Calculated properties

r2SCAN+SOC run on LaPtPb3 [I4mm, No. 107] finished: atomic volume = 28.6 Å³ per atom
HSE06 run on Cu2In3 [P-3m1, No. 164] finished: calculated band gap E_g = 0.00 eV
SevenNet-0 (machine-learned potential) run on Ta5Rh2 [I4/mmm, No. 139] finished: bulk modulus K = 210 GPa
LDA run on L10 manganese aluminum, ε_[100] = +1%, uniaxial finished: atomic volume = 12.2 Å³ per atom